| crystal | case | functional | shortest bond from adsorbate N to surface C [Å] |
|---|---|---|---|
| atomic N adsorbed on graphite(0001) | coverage 0.77 per nm² | r2SCAN+rVV10 | 1.46 |